Simulation summary

Y3PdAg2In3 (P-62m)
functional: r²SCAN
EFG V_zz (Ag): 8.00 ×10²¹ V/m²
EFG asymmetry (Ag): 0.00
EFG V_zz (In): -5.24 ×10²¹ V/m²
EFG asymmetry (In): 0.28
In quadrupolar coupling magnitude: 97.8 MHz
highest pure quadrupole resonance frequency of indium: 16.2 MHz